B₅N₃PAs (Imm2) | PET-MAD-S 1.6 (machine-learned potential) | E_f: -0.40 eV/atom
MgCoPd2B (P4/mmm) | PET-OMat-S (machine-learned potential) | volume per atom: 13.5 Å3/atom
C12H14Ru (P212121) | HSE06+D3(BJ) | calculated minimum direct energy gap: 4.223 eV
Ta2Nb2SiC2 (R3m) | vdW-DF2 (remark: doubtful: it includes the strain energy of another functional's geometry) | E_f: -0.31 eV/atom
KInSe (Cmcm) | MVS | average electron effective mass: 0.20 m₀
Al₃B₃As₄Sb₂ (P3m1) | HSE06 hybrid DFT (remark: doubtful: it includes the strain energy of another functional's geometry) | E_f: 0.03 eV/atom
Hf2TaSnS8 (P3m1) | rVV10 | volume per atom: 22.2 Å3/atom
infinite-layer LaNiO₂, at 15 gigapascals | r2SCAN+SOC | calculated bandgap energy: 0.00 eV